DFT results

Crystal; System; Theory; Remark; Highest harmonic frequency from a partial Hessian of the defect atoms only [cm^-1]; Bader effective charge of that F [e]
fluorine substituting for oxygen in amorphous InGaZnO4 with a low density of 5.53 g/cm³; charge -1, as a fluoride ion, with two electrons trapped near it, with F bonded to Ga at 1.96 Å, Zn at 1.98 Å; r2SCAN meta-GGA; "a learned potential made the glass; in a larger cell the conduction band may take its electrons; the ion has left its site, so it's more like an interstitial near a neutral vacancy"; 420; -0.80